Task: estimate the ωB97M-V/SMD//B3LYP-D4 result for the first intermediate in the aqueous cleavage of the Sn-O bond of Sn(OH)3-OIn(OH)2(H2O) (a cluster model of an oxide of In, Ga, Zn or Sn, such as IGZO or ITO) by HF with H3O⁺ (3 further explicit waters, etchant at 1 mol/L, its parts already together, a path on which the metal first binds the new group; at this point: with the bond whole and a new group other than water on the metal).
Answer: WBI of the Sn–O bond to the leaving group 0.39, q<sub>IAO</sub>(central Sn) 1.98 e, IAO atomic charge on the departing O atom -0.87 e and Wiberg index of the Sn–F bond just formed 0.43

Task: estimate the ωB97M-V/SMD//B3LYP-D4 result for the first intermediate in the aqueous cleavage of the Sn-O bond of Sn(OH)3-OSn(OH)3 (a cluster model of SnO2) by H3PO4 (2 further explicit waters, etchant at 1 mol/L, a path on which the metal first binds the new group; at this point: with the bond whole and a new group other than water on the metal).
Answer: WBI of the Sn–O bond to the leaving group 0.39, q<sub>IAO</sub>(central Sn) 2.00 e and IAO atomic charge on the departing O atom -0.84 e

Q: What does ωB97M-V/SMD//B3LYP-D4 give for the first transition state in the aqueous cleavage of the Sn-O bond of Sn(CH3)(OH)2-OSn(OH)2CH3 (a cluster model of a tin-oxo resist) by HF (3 further explicit waters, etchant at 1 mol/L, a path on which the metal first binds the new group; at this point: Sn-F forms)?
A: The WBI of the Sn–O bond to the leaving group is 0.46, the IAO atomic charge on the departing O atom is -0.88 e and the WBI of the forming Sn–F bond is 0.10.